Computed values

With r2SCAN+rVV10, we obtain for CaY2Se4 (Imma) a formation energy of -2.23 eV/atom.